Calculated properties

[GGA-PBEsol] monoclinic K₂Na₂Ag₂SbBi (Pm): electron band mass = 0.21 m0
[BEEF-vdW] tetragonal Mg₅Ag₄Zn (P4/mmm) (remark: doubtful): near-Fermi-level density of states (DOS, window half-width ≈ 0.4 eV) = 0.274 states/eV per atom
[rev-vdW-DF2] LiTlHgTe2 (C2/m), (110) surface, 8.6 Å film: CBM depth below vacuum = 3.65 eV
[DD-RSH-CAM] Mg3Cd2HgTe6 (Cm), neutral Te vacancy (site 5 of 6), 36-atom cell: computed widest DOS gap near the Fermi level E_F = 2.331 eV, computed gap between the highest occupied and lowest unoccupied levels = 2.331 eV
[r²SCAN] rhombohedral Ca₂RhIn₃ (R3̄m), neutral Ca-on-Rh antisite, 24-atom cell, from the pure elements (remark: doubtful: the cell, or its vacuum, may be too small for this result): formation energy = 0.80 eV
[PBEsol+D3] chalcopyrite CuBSe2 (I-42d), Zn substituting for B, 1 in 8 (remark: doubtful: it includes the strain energy of another functional's geometry): substitutional energy = -0.24 eV
[PBE0] cubic VWMoMn (F4̄3m), substitutional Nb on the vanadium site, 1 in 8: computed widest DOS gap near the Fermi level E_F = 0.625 eV, computed gap between the highest occupied and lowest unoccupied levels = 0.625 eV
[r²SCAN] h-YInO₃, substitutional C on the O site (site 3 of 4), 1 in 18: substitutional energy = 8.62 eV